{"compound": "a bilayer of BiTeI (Te-Bi-I from the bottom) midway between AbC AcB and AbC BaC stacking", "system": "sites lettered from the bottom, anions in capitals", "method": "optB86b-vdW", "remark": "not checked against measurements; sensitive to the choice of valence shells", "energy relative to AbC AcB stacking [meV per unit cell]": 20.05, "interlayer spacing between the facing atomic planes [Å]": 3.353}
{"compound": "zinc-blende InP", "space_group": "F-43m", "system": "Tc on In's site, net spin 2 μB at charge +2 and 1 μB at charge +1", "method": "r2SCAN", "remark": "one charge would lose its carrier to a band; such values missed their lab check", "emission width at 0 K (electron capture at charge +2) [eV]": 0.11}